Calculated properties

LDA gives the (110) face of Sc5Pt4Sn [P4/mmm] (9.2 Å slab) (remark: doubtful: it includes the strain energy of another functional's geometry) a surface formation energy of 1.41 J/m2.
PBEsol predicts that the (010) face of distrontium cerate [Pbam] (15.4 Å slab) has a surface formation energy of 0.88 J/m2.
PET-OMat-S (machine-learned potential) predicts that the (100) face of La6AgGa [I4/mmm] (8.0 Å slab) has a surface formation energy of 0.58 J/m2.
HSE06 gives the (001) face of Mo5Al3 [I4/mcm] (4.4 Å slab) (remark: doubtful: it includes the strain energy of another functional's geometry) a surface formation energy of 2.33 J/m2.
PET-OMAD-S (machine-learned potential) gives the (110) face of TiNbPdZn [P4mm] (7.9 Å slab) a surface formation energy of 1.82 J/m2.
mBEEF predicts that the (110) face of MoNiB2 [P21/m] (11.6 Å slab) (remark: doubtful: it includes the strain energy of another functional's geometry) has a surface formation energy of 2.67 J/m2.
SevenNet-l3i5 (machine-learned potential) predicts that the (100) face of BaCaCuO3 [C2/m] (6.2 Å slab) has a surface formation energy of 0.49 J/m2.
r2SCAN+SOC predicts that the (100) face of TiRh2Sn [I4/mmm] (4.1 Å slab) (remark: doubtful: it includes the strain energy of another functional's geometry) has a surface formation energy of 1.90 J/m2.
HSE06 predicts that the (010) face of MgSc5N6 [C2/m] (4.7 Å slab) (remark: doubtful: it includes the strain energy of another functional's geometry) has a surface formation energy of 3.26 J/m2.
EAM (force field) predicts that the (001) surface of CoNi5 [P2/m] (18.0 Å film) has a surface formation energy of 2.22 J/m2.
r2SCAN predicts that the (110) surface of Nb5Mo [P4/mmm] (4.6 Å film) has a surface formation energy of 2.39 J/m2.
PBEsol gives the (100) face of SrRh2Al2 [P4/nmm] (4.3 Å slab) a surface formation energy of 1.22 J/m2.
r2SCAN predicts that the (10-10) face of BaSn2Te3 [P-3m1] (15.9 Å slab) (remark: doubtful: it includes the strain energy of another functional's geometry) has a surface formation energy of 0.32 J/m2.
r2SCAN predicts that the (110) surface of PtZnIn [F-43m] (6.5 Å film) has a surface formation energy of 1.02 J/m2.
HSEsol gives the (001) face of Cs2Po5 [C2/m] (5.3 Å slab) (remark: doubtful: it includes the strain energy of another functional's geometry) a surface formation energy of 0.17 J/m2.
HSE06 predicts that the (11-20) surface of SrNiF6 [R-3m] (3.6 Å film) has a surface formation energy of 0.22 J/m2.